DFT results

compound & space group & system & measured & method & heat of formation [eV per atom] \\
\hline
Y3Bi(CN2)6 & R3 & - & - & r2SCAN & -0.64 \\
Ge6Si6PS26 & P1 & - & - & r2SCANh & -0.53 \\
Ba2NbAs3 & Pnma & - & - & r2SCAN+rVV10 & -1.11 \\
MgVO2 & P2/m & - & - & r2SCAN & -2.59 \\
Y2PtTe2 & R-3m & - & - & r2SCAN & -1.21 \\
A15 V3Ge & - & - & formation enthalpy = -141.2 kJ/mol (cubic, 298 K) & r2SCAN & -0.38 \\
Cu11As & P4/mmm & - & - & r2SCAN & 0.02 \\
Hg2GeSe4 & I-4 & - & - & r2SCAN & -0.29 \\
NaTa3N4 & P-3m1 & - & - & r2SCAN+rVV10 & -1.13 \\
ZrAs2O5 & C2/c & - & - & r2SCAN & -2.15 \\
La3Th2Ti2N8 & I4mm & - & - & r2SCAN & -1.74 \\
Ba12H5F19 & P-42m & - & - & HSE06 & -3.32 \\
Lu15IrO24 & R-3 & - & - & r2SCAN & -3.62 \\
Rb2SeS4 & C2 & - & - & r2SCAN+rVV10 & -0.66 \\
Nb7C6 & R-3m & - & - & r2SCAN & -0.64 \\
K24Bi7AuCl48 & P-1 & - & - & HSEsol & -1.67 \\
Fe2Pt3Al & Pmmm & - & - & r2SCAN & -0.58 \\
PbI2 & P6_3/mmc & - & PbI2 (P-3m1): formation enthalpy = -41.9 kcal/mol (298 K) & HSE06+D3 & -0.59 \\
CoB2 & P21/m & no spin & - & r2SCAN & -0.04 \\
Th5Au2Bi & I4/mcm & - & - & r2SCAN+rVV10 & -0.46 \\
RbBe2(BO3)F2 & R32 & - & - & r2SCAN & -3.04 \\
WOs5Al7 & I4mm & - & - & r2SCAN & -0.48 \\
V9W5Se24 & Pmm2 & - & - & r2SCAN & -0.76 \\
Sc2BiO & P4/nmm & - & - & r2SCAN & -2.00 \\